1. Mo<sub>2</sub>N (No. 141), dissolved Cu, rich limits set by the pure elements or spontaneous vacancies, ignoring other compounds: r2SCAN meta-GGA (remark: this method missed its lab check; the host's order may not be its lowest; the perfect host can distort, which makes this less sure; may not be converged with the cell's size; this route is in doubt) equilibrium activation energy Q for diffusion via Mo vacancies in the Mo-rich limit, measured from its lowest-energy site 2.92 eV, activation energy for Mo-vacancy-mediated diffusion at equilibrium under N-rich conditions, referenced to the most stable site 2.90 eV